r2SCAN+U run on Sr2MnOF5 (space group C2/m) (remark: the magnetic order is undecided) finished: net magnetic moment = 0.44 μB per atom
r2SCAN+U run on CsMn2F6 (space group Fd-3m) finished: net magnetic moment = 1.00 μB per atom
r2SCAN+rVV10 run on InThSe3 (space group P-3m1) finished: net magnetic moment = 0.00 μB per atom
DFT-r2SCAN run on LiAu2F6 (space group C2/c) finished: net magnetic moment = 0.00 μB per atom
r2SCAN+rVV10 run on K2LiAs3Te3O18 (space group P321) finished: net magnetic moment = 0.00 μB per atom
DFT-r2SCAN run on Th3Pt3Bi4 (space group R3m) finished: net magnetic moment = 0.00 μB per atom
HSEsol run on La3SbSe3 (space group C2) finished: net magnetic moment = 0.00 μB per atom
DFT-r2SCAN run on KLiMoO4 (space group P213) finished: net magnetic moment = 0.00 μB per atom